Computed values

Compound & System & Method & Remark & log₁₀ of the upper-bound high-pressure-limit rate coefficient in s⁻¹ at 200 °C & log₁₀ of the upper-bound high-pressure-limit rate coefficient in s⁻¹ at 300 °C & log₁₀ of the upper-bound high-pressure-limit rate coefficient in s⁻¹ at 400 °C \\
\hline
the gas-phase reaction TaCl(OH)4 → TaCl(OH)3 + OH & - & a collision-limit estimate on r2SCAN-D4//PBE0-D3(BJ) & not checked against measurements & -31.7 & -22.8 & -16.5 \\
the gas-phase reaction Ni(C2Me2)(CO)3 → Ni(C2Me2)(CO)2 + CO & C2Me2: 2-butyne & a collision-limit estimate on ωB97M(2)//PBE0-D3(BJ) & not checked against measurements & 7.6 & 9.1 & 10.2 \\